DFT results

The (20-3) surface of Ga1 In1 O5 Sn1 in P2/m was studied in r2SCAN (remark: may be polar), where its surface energy σ equals 1.07 J/m2.

Within r2SCAN, the (101) surface of ordered CuGa0.5Al0.5Se2 in I-4 is found to have a surface energy σ of 0.45 J/m2.

The (120) surface of As4 Ta5 in I4/m was studied in r2SCAN, where its surface energy σ equals 1.35 J/m2.

The (105) surface of Ba1 P2 Rh2 in I4/mmm was studied in r2SCAN, where its surface energy σ equals 0.82 J/m2.

Within r2SCAN, the (121) surface of orthorhombic perovskite CaZrS3 is found to have a surface energy σ of 0.67 J/m2.

Within r2SCAN, the (201) surface of Rh1 Sb1 Sc1 in Pnma is found to have a surface energy σ of 1.17 J/m2.

The (10-1) surface of SrCa3Ni4(SO4)8 in C2 was studied in PBEsol, where its surface energy σ equals 0.56 J/m2.

The (331) surface of In1 Ni7 Si16 in Fm-3m (non-spin-polarized) was studied in r2SCAN, where its surface energy σ equals 0.84 J/m2.

Within r2SCAN, the (001) surface of Ag is found to have a surface energy σ of 1.01 J/m2. Experimentally, Ag (Fm-3m) has a mean surface energy of 1.14 J/m² (crystal-vapour).

Within r2SCAN, the (001) surface of Ca4 O11 Ti4 in P1 is found to have a surface energy σ of 1.10 J/m2.

Within r²SCAN+rVV10, the (10-1) surface of Gd1 I6 K1 Rb2 in C2 is found to have a surface energy σ of 0.21 J/m2.

The (101) surface of NbIr in P4/mmm was studied in r²SCAN+rVV10, where its surface energy σ equals 2.70 J/m2.

The (111) surface of Ba2 Mn1 Te3 in Pnma was studied in r2SCAN, where its surface energy σ equals 0.45 J/m2.

The (110) surface of Mg1 O5 Pb2 in Cmcm was studied in r2SCAN, where its surface energy σ equals 0.65 J/m2.

The (101) surface of ordered Zr0.5Ti0.5Zn in P4/mmm was studied in r2SCAN, where its surface energy σ equals 2.07 J/m2.

The (100) surface of N2 Pt1 in Pa-3 was studied in r²SCAN+rVV10, where its surface energy σ equals 2.79 J/m2.

The (101) surface of NiPdSi2 in Pmn21 (no spin) was studied in r2SCAN, where its surface energy σ equals 1.39 J/m2.

The (130) surface of Ba1 Cu1 Nd1 Te3 in Cmcm was studied in r2SCAN, where its surface energy σ equals 0.35 J/m2.

Within r²SCAN+rVV10, the (001) surface of Ti3AlB4 in Pmmm is found to have a surface energy σ of 2.05 J/m2.

The (031) surface of Cs2Te2 in Pbam was studied in r2SCAN, where its surface energy σ equals 0.19 J/m2.

The (10-17) surface of Sc2N in R-3m was studied in r2SCAN, where its surface energy σ equals 1.48 J/m2.

Within r2SCAN, the (10-1) surface of CaV2O6 in C2/m is found to have a surface energy σ of 0.55 J/m2.

The (110) surface of B1 Co2 Gd1 Ni2 in Cmmm was studied in r2SCAN, where its surface energy σ equals 2.01 J/m2.

The (111) surface of HgCd2 in I4/mmm was studied in r²SCAN+rVV10, where its surface energy σ equals 0.69 J/m2.

Within r2SCAN, the (10-12) surface of As2 Cd1 O6 in P-31m is found to have a surface energy σ of 0.91 J/m2.

Within r²SCAN+U, the (102) surface of B2 Mn1 O4 in P21/c is found to have a surface energy σ of 0.98 J/m2.

Within r2SCAN, the (10-13) surface of LiPdSb in P63/mmc is found to have a surface energy σ of 0.57 J/m2.

Within r2SCAN, the (110) surface of Ba5 Ga4 Se10 in Cmme (remark: perhaps lowered by a distortion) is found to have a surface energy σ of 0.43 J/m2.

Within r2SCAN, the (21-30) surface of Zr6NiSn2 in P-62m (no spin) is found to have a surface energy σ of 1.76 J/m2.

The (211) surface of B2 ZrRu in Pm-3m was studied in r2SCAN, where its surface energy σ equals 2.41 J/m2.

Within r2SCAN, the (150) surface of Cd4 Pd1 Sr1 in Cmcm is found to have a surface energy σ of 0.63 J/m2.

Within r2SCAN, the (201) surface of Ga1 Sn1 V6 in Pm-3 is found to have a surface energy σ of 2.13 J/m2.